Simulation summary

crystal; case; functional; remark; Arrhenius activation energy of molecular desorption (400 °C) [eV]; log10 of the prefactor of molecular desorption in s⁻¹ (400 °C); log10 of the rate constant of molecular desorption in s⁻¹ (250 °C); log10 of the rate constant of molecular desorption in s⁻¹ (400 °C); log10 of the rate constant of molecular desorption in s⁻¹ (550 °C)
a-SiO2 (4.1 OH/nm²); "MoCl5 adsorbed on a full inhibitor layer of (tert-butyl)(dimethylamino)dimethylsilane (bound by SiMe2(tBu)(NMe2) + H* → SiC6H15* + C2H7N; 2.1 per nm²), less one molecule per cell,, cell footprint 1.45 nm²"; transition-state theory on r²SCAN+rVV10; "not checked against measurements; one patch of a glass that a learned potential made; the slab has a lower form; with estimated vibrations"; 0.77; 17.8; 10.3; 12.0; 13.1